DFT-PBEsol gives CaSrLi$_2$Sb$_2$ [P$\bar{3}$m1] a lowest zone-center optical phonon frequency (negative if imaginary) of 82.36 cm⁻¹.

DFT-PBEsol gives PbCdTl$_2$Br$_6$ [R3] (in the Tl$_2$SrPbBr$_6$ lattice) a lowest zone-center optical phonon frequency (negative if imaginary) of 23.59 cm⁻¹, an orientationally averaged electronic relative permittivity ε$_r$,∞ of 4.670 and a directionally averaged long-wavelength refractive index of 2.161.